## trigonal SrMg₅P₄ [P3̄m1], substitutional Te impurity at the P site
a hydrogen-like model (on r2SCAN's band mass) results
remark: a hydrogen-like estimate
HSE06 depth of the defect's deepest level from the nearer band edge: 0.02 eV
tellurium donor binding energy below the conduction band edge with the HSE06 hybrid functional: 0.02 eV

## rhombohedral chromium(III) chloride
r2SCAN+U+rVV10 results
formation energy: -1.4 eV/atom
experiment: CrCl3 (phase not stated): formation enthalpy = -556.5 kJ/mol (298 K)

## trigonal PtGe₂Te₂I₂Br₂ [P3̄m1], substitutional Cu impurity at the Ge site
the study of a defect (r2SCAN+rVV10, against HSE06's band edges) results
ΔEf of the defect at midgap under optimal growth conditions for its formation: -0.79 eV

## orthorhombic CuHgAlTe₃ [C222]
r2SCAN+rVV10 results
formation energy: -0.3 eV/atom